Simulation summary

| Formula | Symmetry | System | Theory | Remark | Result |
|---|---|---|---|---|---|
| wurtzite GaN | - | V_Ga-F_i pair, net spin 2 μB at charge 0 and 1 μB at charge -1 | DD-r2SCAN | the same atoms are lower as another defect; the spin is unsure; such values missed their lab check | free-to-bound emission linewidth at 0 K (electron capture in charge state 0) 0.39 eV |
| HfZrO4 | Pc, monoclinic | Al_Zr-Y_Hf pair, an ordered alloy, in its lowest form at each charge | HSE06 | not checked against measurements | lowest diagonal component of the elastic dipole tensor in its principal axes, for charge state -2 and a Fermi level at the valence band edge (positive if it swells the crystal) 1.6 eV; middle principal elastic dipole moment at charge -2, Fermi level at VBM (sign convention: positive expands the crystal) 3.5 eV; highest principal component of the elastic dipole tensor, P_max (charge state -2, Fermi level at the valence band maximum, positive for expansion of the host) 16.2 eV |
| YAl3N4 | Cm, monoclinic | point defect Au_Y, an ordered alloy | r2SCAN with HSE06 band edges | spin-orbit coupling matters here, and is left out; less sure for a partly filled d or f shell; the carriers may be the host's own; a charge may not be stable; the host's gap may be too narrow | ε(+1/+2) − Ev 0.97 eV; Ec − ε(+1/+2) 2.74 eV |
| TiAlN2 | I41/amd, tetragonal | point defect Mg_i, an ordered alloy | optB86b-vdW on r2SCAN geometries | not checked against measurements; a lower, disordered structure isn't counted; it pushes an atom of Al off its site | solution energy of Mg relative to bulk Mg 8.18 eV |
| TiAl | P4/mmm, tetragonal | point defect He_i, under 1 bar of He, if no compound forms | r2SCAN | not checked against measurements; run without spin, though r2SCAN would give the crystal moments | log10 of the equilibrium concentration of dissolved He in atoms per host atom at 100 °C -54.9; log10 of the equilibrium concentration of dissolved He in atoms per host atom at 400 °C -33.1; log10 of the equilibrium concentration of dissolved He in atoms per host atom at 800 °C -23.0 |
| substrate-free ZrO2 film with a thickness of 8 cation layers, cut parallel to the (011) plane of the polar Pca21 crystal | - | polar axis c, with 1 × (O added as a peroxide) on each face per 38 Å² cell, faces named by its polarization as cut | HSE06 on r2SCAN+rVV10 geometries | not checked against measurements; the film left that phase as it relaxed, and what it became depends on the search; the bare film is only metastable | ΔE per O added as peroxide (from bare film + O2, ΔE < 0 favourable) -0.668 eV |
| zincite (ZnO) | - | Cu_Zn-S_O pair, charge 0, spin 1/2, about Cs symmetry, nucleus: Zn with 3 O at 1.96 Å and 1 S at 2.25 Å, 3.66 Å from the atom with the most spin, mean of 2 alike | r2SCAN on HSE06 geometries | the isotropic part lacks core polarization | isotropic part of the zinc-67 hyperfine coupling -3.40 MHz; axial component (A∥ − A_iso)/2 of the ⁶⁷Zn hyperfine tensor -0.34 MHz |
| amorphous In-Ga-Zn-O (In:Ga:Zn = 4:1:1) | - | O atom (bonded to 1 In and 2 Zn; 3.71 Å from the defect) at an O vacancy (charge 0; the missing O was bonded to 3 In and 1 Zn; nearest metals In at 1.9 Å, In at 2.2 Å, Zn at 2.5 Å, In at 2.6 Å and Ga at 3.2 Å) | LAK on r2SCAN geometries | such values missed their lab check; a learned potential made the glass | ¹⁷O quadrupole coupling C_Q (eQV_zz/h) 4.31 MHz |
| TaN | Fm-3m, cubic | free-standing (111) nanofilm (thickness 2.92 nm), 23 atomic layers, both faces Ta-terminated | PBEsol on rescaled r2SCAN geometries | - | electronic density of states at the Fermi energy, N(EF) 0.380 states/(eV atom) |
| Hf2Si | I4/mcm, tetragonal | C on Si's site near Si on Hf's site | r2SCAN | - | distance from the C defect atom to the nearest Si site of the perfect lattice 0.52 angstrom |
| adsorbate-free Si(111) (2×2) surface with adatoms and rest atoms | - | C atom (in C2H5S; bonded to 3 H and C) of reacted EtSH (split into C2H5S (on Si) and H (on Si)), coverage 0.65 per nm² | PBEsol ΔSCF on r2SCAN+rVV10 geometries | not checked against measurements; the real surface's full reconstruction is left out; other products may be lower | ΔEB(C 1s) relative to C bonded to 3 H and C in C2H5SH(g) -1.47 eV |
| baddeleyite-type HfO2 | - | Ba_Hf-F_i pair, charge -3, on the O site with 3 Hf at 2.04 to 2.14 Å, atom: Ba with 7 O at 2.39 to 2.65 Å and 1 F at 2.54 Å, part of the defect | PBEsol ΔSCF on r2SCAN geometries | such values missed their lab check, which had only other elements | ΔEB(Ba 3d) relative to Ba_Hf (q = -2) -0.06 eV |
| amorphous In-Ga-Zn-O (In:Ga:Zn = 1:3:2) | - | O atom (bonded to 2 Ga and 1 Zn; 3.42 Å from the defect) at an O vacancy with one H 2.2 Å away (charge -1; as H on metal; the missing O was bonded to 3 Ga; the metals nearest to the vacant site are Ga at 1.6 Å, Ga at 1.6 Å, Ga at 2.5 Å, Ga at 3.2 Å and Ga at 3.3 Å) | r2SCAN | such values missed their lab check; a learned potential made the glass; metals trap two of the electrons, and in HSE06 such forms are almost never as stable as charge +1 | ¹⁷O quadrupole coupling C_Q (eQV_zz/h) 3.87 MHz; quadrupolar asymmetry 0.78 |
| indium gallium oxide (amorphous, 1 In per 1 Ga) | - | O atom (neighbours Ga at 1.87 Å (which has 4 O), Ga at 2.00 Å (5 O), In at 2.11 Å (4 O), In at 2.56 Å (5 O)), defect-free, quenched sample 5 | HSE06 ΔSCF on r2SCAN geometries | not checked against measurements; a learned potential made the glass | O 1s core-level binding energy shift relative to the O average in the defect-free film 0.50 eV |
| reaction Al(N(CH3)2)(iPr-amd)* → Al(iPr-amd)* + N(CH3)2* on Al/Cu-terminated η2-CuAl(001) (axes b < c < a) | - | iPr-amd: N,N'-diisopropylacetamidinate | r2SCAN+rVV10//rev-vdW-DF2 | the same calculation in rev-vdW-DF2 missed its lab check | activation energy from the adsorbed reactant 1.29 eV |
| OsAl | Pm-3m | In migration by the vacancy mechanism, on Os's site, paired with a vacancy of Os | r2SCAN | not checked against measurements; an upper bound; activation energies built on it missed their lab check | barrier to long-range 3D migration 3.08 eV; highest transition-state energy among the impurity hops, referenced to the ground-state impurity–vacancy complex 2.18 eV |
| ScF3(100) (5-fold-coordinated site) | - | ligand transfer F* + SiHCl(CH3)2 → Cl* + SiHF(CH3)2, which hands Cl to a top Sc atom (originally bonded to 5 F), 1.62 nm² cell | ωB97M-V//r2SCAN+rVV10 | not checked against measurements | adsorption energy of the reactant in the initial state, negative when bound -1.03 eV; E_rxn, isolated reactants to isolated products -0.39 eV; energy of the adsorbed products relative to the separated reactants, before desorption -1.10 eV; E_des of the gaseous product 0.71 eV |
| the reaction HI* → H* + I* on Al-terminated θ-CuAl2(001) precovered with 6.8 I per nm² | - | 1.46 nm² cell | rev-vdW-DF2 | this method missed its lab check on clean surfaces' barriers; the surface itself rearranges; the barrier may be too low, as DFT didn't follow the whole path | activation energy from the adsorbed reactant 0.71 eV; reverse activation barrier from the separately adsorbed products 0.94 eV; transition-state energy relative to the gas-phase reactant 0.46 eV |
| cubic GaSb | - | V_Sb-H_i pair, charge 0 | r2SCAN | such values missed their lab check, which had only other elements; one k-point can split like atoms by about 0.3 eV | antimony 3d initial-state chemical shift in binding energy, referenced to the perfect lattice and averaged over the 2 atoms in the higher-valued of 2 distinct sets lying 4.4 Å from the centre of the defect 0.14 eV; Sb 3d binding-energy shift from the defect-free crystal in the initial-state approximation (average of 2 atoms 4.8 Å from the defect center) -0.11 eV; Ga 2p XPS binding energy shift from the pristine host (initial-state approximation, one atom 5.3 Å away from the defect center) -0.19 eV; Ga 2p XPS binding energy shift from the pristine host (initial-state approximation, one atom 5.7 Å away from the defect center) -0.17 eV |
| rhombohedral BaTiO3 | - | point defect Sn_Ti | r2SCAN | - | nearest-neighbour distance dNN of Sn (neighbour: O), charge 0 2.05 angstrom; off-center distance of the Sn dopant, charge state 0 0.11 angstrom |
| AuAl2 | Fm-3m | Ru on Al's site | r2SCAN | - | Ru Bader charge -0.17 e; Ru magnetic moment 0.36 μ_B; trace of the relaxation volume tensor -0.8 Å^3; shortest ruthenium-gold distance 2.66 angstrom; shortest ruthenium-aluminum distance 2.95 angstrom |
| c-BN | - | vanadium on the B site, charge -1, spin 3/2, about C3v symmetry | PBEsol on HSE06 geometries | - | net unpaired spin on all boron atoms combined 0.59 electrons; net unpaired spin on all nitrogen atoms combined 0.41 electrons; net unpaired spin on all vanadium atoms combined 2.00 electrons |
| V at the coincidence-lattice interface between Cu(111) and Si-terminated 3C-SiC(111) | - | one solute atom per 0.72 nm², matched at 13:9 surface cells, rotated by 13.9°, SiC strained by -1.4% and -1.4% | PBEsol | the same calculation in r2SCAN missed its lab check; an idealized interface, with no sites tried inside the SiC; the conductor would break within itself first | Rice-Wang change in cleavage work per impurity atom (negative when embrittling), impurity left on the Cu side of the cleaved interface 0.81 eV |
| Sc at the Σ3 (112)[1-10] symmetric tilt grain boundary (coherent twin) in bcc Mo | - | 1.37 solute atoms per nm² | RPBE | the same calculation in r2SCAN missed its lab check; the solute's site lies off the boundary plane | impurity segregation energy at its preferred segregation site, relative to its preferred site in bulk molybdenum (negative if bound) 0.01 eV |
| bilayer of ZrSSe (Se-Zr-S from the bottom) on GaSe sliding from AbbA BcA to AbbA CaB stacking | - | sites lettered from the bottom, anions in capitals, strained to a common lattice | HSE06-D3(BJ) on r2SCAN+rVV10 geometries | not checked against measurements | change in the electrostatic potential offset (upper vacuum plateau minus lower) 82.4 mV; 2D ferroelectric polarization (half the magnitude of the out-of-plane dipole change per area on switching) 0.365 pC/m |
| amorphous In-Ga-Zn-O (In:Ga:Zn = 2:3:1) | - | O atom (bonded to 1 In, 1 Ga and 1 Zn; to 2 In, 1 Ga and 1 Zn without the defect; 2.81 Å from the defect) at an O vacancy holding two H (charge 0; as two H on metals; the missing O was bonded to 1 In and 2 Ga; nearest metals Ga at 2.0 Å, In at 2.1 Å, Ga at 2.5 Å, In at 3.0 Å and Ga at 3.4 Å) | LAK on r2SCAN geometries | such values missed their lab check; a learned potential made the glass | ¹⁷O quadrupole coupling C_Q (eQV_zz/h) -3.14 MHz |
| the reaction Si3H8* → SiH3SiH2SiH2* + H* on Si-terminated CoSi2(111) precovered with 0.7 iPr-dad per nm² | - | 1.49 nm² cell, iPr-dad: 1,4-diisopropyl-1,4-diazabutadiene | RPBE//rev-vdW-DF2 | not checked against measurements; an adsorbed state may be short-lived | ΔrE for separately adsorbed species -0.85 eV |
| N-on-O substitution near the SiO2/polar GaN interfaces | - | 1.2 Å into the amorphous SiO2 from interface 2, the N face, (000-1), of GaN against SiO2, at a site bonded to 2 Si | HISS | one site in one model; a metastable level in HSE06; includes a wider rearrangement of the stack; not converged with the cell's size; the same calculation in HSE06 missed its lab check | +1/0 trap level above the GaN valence band edge 2.88 eV |
| aqueous conversion of [Hf(C3H2O4)2(OH)(H2O)2]⁻ (pentagonal bipyramidal, singlet, ligand bound by 4 carboxyl O) to [Hf(C3H2O4)2(OH)(H2O)]⁻ (octahedral, singlet, ligand bound by 4 carboxyl O) | - | balanced by liquid water; ligand, in any protonation state: malonate | ωB97M-V/SMD//B3LYP-D4 with no outer waters | not checked against measurements | ΔG⦵ at 25 °C -0.8 kJ mol⁻¹ |
| CuAu-I ordered InGaAs2 | P-4m2, tetragonal | point defect Ag_Ga, net spin 0 μB at charge 0 and 1 μB at charge -1 | HSE06 | the spin is unsure; such energies were too low in their lab check | vertical PL energy, conduction band electron captured by the defect at q = 0 0.45 eV; vertical defect-to-conduction-band transition energy, initial charge -1 0.55 eV; vertical optical emission energy, defect to valence band, charge -1 before capture 0.08 eV; vertical absorption energy for exciting a valence band electron to the defect at charge 0 0.18 eV |
| silicon vacancy near the interface of silicon pseudomorphic to Si0.75Ge0.25(001) | - | 7.4 Å into the Si from interface 1, at a site bonded to 4 Si | HSE06 | one site in one model; this method missed its lab check | -1/-2 trap level above the silicon valence band edge 0.93 eV; depth of the (-1/-2) transition level below the Si conduction band edge 0.05 eV |
| vapor-phase conversion of NiCl2 and SiH2I2 into NiClI and SiH2ClI by exchange of ligands | - | - | ωB97X-D3(BJ) | - | Δ‡S at 298 K and 1 bar (triplet path, vs. separated reactants) -161.0 J/(mol K); zero-point correction to the triplet barrier height measured from the separated reactants 2.6 kJ mol⁻¹ |